Computed values

[rev-vdW-DF2 on r²SCAN+rVV10 geometries] Al3O3N (amorphous), one Kr atom, deepest energy well in a single cell, centered 1.05 Å from the closest atom of the undisturbed matrix, with a closest contact of 2.58 Å between Kr and Al (remark: not checked against measurements; a learned potential made the glass; bonds of the glass change): solution energy (from the free gas, negative if bound) = 1.85 eV
[optB86b-vdW on r²SCAN geometries] dititanium nitride (P42/mnm), Zn atom occupying a N lattice site (Zn_{N}), rich limits from the elemental reference phases or the onset of spontaneous vacancy formation, neglecting secondary compound phases (remark: not checked against measurements): solution energy (Ti-rich, Zn from bulk Zn) = 3.14 eV, solution energy (N-rich, Zn from bulk Zn) = 7.49 eV
[PBEsol on r²SCAN geometries] AlTa2C (P63/mmc), In atom occupying an Al lattice site (In_{Al}) (remark: not checked against measurements): solution energy (against bulk In and bulk Al) = 0.63 eV
[PBEsol on r²SCAN geometries] titanium monosilicide (Pnma), Ni atom occupying a Si lattice site (Ni_{Si}) (remark: not checked against measurements): solution energy (against bulk Ni and bulk Si) = 0.98 eV